Task: estimate the r²SCAN result for Sc<sub>3</sub>Zn<sub>2</sub>Al in Cmmm, no. 65.
Answer: density 4.31 g/cm^3, decomposition energy (negative if stable) 0 meV/atom and density of states at the Fermi level 0.78 per eV per atom

Task: estimate the r²SCAN result for Sc<sub>3</sub>Tc (21-32) in P6<sub>3</sub>/mmc, no. 194 (remark: perhaps lowered by a distortion).
Answer: γ<sub>surf</sub> 1.19 J/m²